Calculated properties

Formula & Case & Theory & Remark & Result \\
\hline
Cl⁻ + GeCl₂(OH) dissociation channel of isolated GeCl₃(OH)⁻ & - & ωB97M-V//ωB97X-D3(BJ) & not checked against measurements & dissociation energy at 0 K 1.96 eV \\
amorphous Al₂O₃ surface bearing 7.2 OH groups per nm² & reaction O-H* + MoOCl4 → O-MoOCl3* + HCl, slab cell with a surface area of 1.11 nm² & r2SCAN+rVV10 & this method missed its lab check on barriers; one patch of a glass that a learned potential made; other bonds change too; the slab has a lower form & transition-state energy (relative to the separated reactants) -1.27 eV \\